Computed values

Task: estimate the DFT-PBEsol result for monoclinic Ti6C3S2 in C2/m, #12.
Answer: energy of formation -1.16 eV per atom

Task: estimate the DFT-r2SCAN result for a neutral P-on-Be antisite in SrBe2P2 in I4/mmm (25-atom cell).
Answer: mean outward shift of the defect site's first shell of neighbours 0.076 Å and largest shift of a host atom 0.117 Å